Simulation summary

CaAl4 in I4/mmm, (100) surface plane, t_film = 10.7 Å
functional: HISS
N(E) within ~0.2 eV of E_F: 0.249 states/eV per atom

TiAlNb2C4 in C2/m, (010) surface plane, t_film = 6.2 Å
functional: HSE12s
N(E) within ~0.2 eV of E_F: 0.270 states/eV per atom

Zr3As2 in Pnma, (100) surface plane, t_film = 10.5 Å
functional: DFT-r2SCAN
N(E) within ~0.2 eV of E_F: 0.803 states/eV per atom

Ti3Ni5 in P4/mmm, (110) surface, 8.7 Å film
functional: WC
N(E) within ~0.2 eV of E_F: 0.812 states/eV per atom